First-principles data

* BaCaTiNbO6 in P4mm, no. 99: PBEsol DOS(EF) 0.212 states/eV per atom
* rock-salt titanium nitride: PW91 DOS(EF) 0.425 states/eV per atom, mean carrier speed at the Fermi energy 7.054 10⁵ m/s
* Cs2AuSbCl6 in P4/mmm, no. 123, at a pressure of 2 GPa: PBEsol (remark: doubtful) DOS(EF) 0.154 states/eV per atom
* ScGe2GaTe5 in P3m1, no. 156: r²SCAN+rVV10 DOS(EF) 0.391 states/eV per atom
* SnCl3 in P-31m, no. 162: rSCAN DOS(EF) 1.141 states/eV per atom
* In2Ga2Sb3P in R3m, no. 160, (0001) plane strained biaxially by +2%, remaining dimensions unchanged: PBEsol+D3(BJ) DOS(EF) 0.111 states/eV per atom
* post-perovskite calcium iridate: r2SCAN (remark: doubtful) DOS(EF) 0.293 states/eV per atom, maximum site-projected spin moment 0.431 Bohr magnetons
* Pb2HgH6 in I4/mmm, no. 139: LDA DOS(EF) 0.210 states/eV per atom